Simulation summary

Calculations on Mo at the Σ3 (111)[1-10] symmetric tilt grain boundary in bcc W (1.44 solute atoms per nm²) with r²SCAN (remark: this method missed its lab check) yield an impurity segregation energy at its preferred segregation site, relative to its preferred site in bulk tungsten (negative if bound) of -0.13 eV.